First-principles data

1. Bi1 In3 Te6, neutral tellurium vacancy (V_Te) (site 4 of 6) in a sheet, 40 atoms per supercell: DFT-r2SCAN thickness t measured between outermost atomic centres 10.64 Å, avg. 1NN radial relaxation around the defect (+ outward, − inward) -0.167 Å, maximum host-atom displacement 0.883 Å
2. ZrTi2GeO8 in Cm, neutral Ti interstitial, 36-atom cell: DFT-r2SCAN maximum host-atom displacement 0.664 Å